crystal & symmetry & case & functional & remark & result \\
\hline
α-quartz SiO2 & P3221 & B on Si's site next to interstitial Cu, charge 0, C1 symmetry, local vibrational mode: the 2nd highest of 4, in a phonon gap & HSE06 at r²SCAN's lattice & its lab check passed, but had no case like this & wave number within the harmonic approximation 967 cm-1 \\
gaseous GeMe4 & - & name: tetramethylgermane & r²SCAN-D4//ωB97X-D3(BJ) & not checked against measurements & IP_vert 9.64 eV; adiabatic ionization energy 8.77 eV \\